Computed values

compound, space group, system, theory, density of electronic states g(E) within roughly 0.4 eV on either side of the Fermi level [states/eV per atom]
orthorhombic Au-Ag compound Au5Ag, Amm2, "neutral O in an interstitial position, 36-atom cell", PBEsol, 0.305
cubic Nb-In compound Nb3In, Pm-3n, "substitutional Au impurity at the In site, 6.25% Au", HSE06, 0.969